Calculated properties

r²SCAN on r²SCAN+rVV10 geometries predicts that a C atom (in C13H17Hf; bonded to 3 C and Hf; one of 2 alike) of the adsorbed product of the step O-H* + Hf(MeCp)2Me(OMe) → O-Hf(MeCp)2Me* + MeOH on hydroxylated monoclinic HfO2(-111), with 2.3 terminal OH and 2.3 bridging OH per nm² (coverage 0.76 per nm²) (remark: the product may have lower forms) has a C Bader charge (ground state) of -0.05 e, a Bader atomic charge q(C) in the core-hole final state, hole charge counted of -1.26 e, an extra electrons in the adsorbate's Bader volumes with the core hole relative to the ground state (overestimate of charge transfer) of 0.13 and an initial-state C 1s CLS range over like atoms (max − min) of 0.08 eV.